Calculated properties

When a C atom (bonded to H, 2 C and Mg; C-C 1.41 to 1.42 Å, C-Mg 2.48 Å; one of 5 alike) of intact adsorbed MgCp2 on O(2×1)/Mo(110) with threefold-hollow adsorption at θ_O = 0.5 (surface coverage 0.89 nm⁻²) is calculated with RPBE ΔSCF on r2SCAN+rVV10 geometries (remark: not checked against measurements; partly dissociated, with a bond stretched by over 18%), the core-level C 1s binding-energy shift (relative to C bonded to H, 2 C and Mg in gaseous MgCp2, after adding the adsorbate-free surface's work function) is -1.22 eV.